Calculated properties

According to r2SCAN, tetragonal Al2 Co1 Hf2 Ir2 Mn1 in P-4m2 has an EFG Vzz (Hf) of -4.82 ×10²¹ V/m², an unsigned quadrupole coupling constant (QCC) of Hf of 393 MHz and a max. NQR freq. (Hf) of 77.1 MHz.